{"compound": "Pt6AlGe", "space_group": "I-42m", "method": "PBEsol", "lowest optical phonon at the zone centre (negative if imaginary) [cm⁻¹]": 32.45}